Computed values

With PBEsol on r2SCAN+rVV10 geometries, we obtain for a free-standing (112)-oriented anatase TiO2 film (I41/amd, 6 cation layers thick) (-2% equibiaxial strain, adsorbate-free) (remark: not checked against measurements; these methods wrongly put other TiO2 phases below rutile) an energy relative to the bulk rutile (P42/mnm) phase without strain of 230.7 meV per cation and an energy of the equally strained crystal that it was cut from relative to the bulk rutile (P42/mnm) phase without strain of -44.4 meV per cation.